r²SCAN predicts that an excess bromine atom in a-MoN (in one cell, at the most stable site, with nearby atoms Mo 2.49, Mo 2.54, Mo 2.57, N 2.64, Mo 2.81, N 2.83, N 2.83, N 2.86 Å away) (remark: a most stable site has a host atom moved to another place, and a lower one may have been missed; a learned potential made the glass) has a frequency of the lowest of three localized Br vibrations with the host held fixed of 142 cm^-1, a Br vibrational frequency (host atoms fixed, middle of three modes) of 185 cm^-1 and a wavenumber of the highest of three localised bromine modes in a rigid host of 268 cm^-1.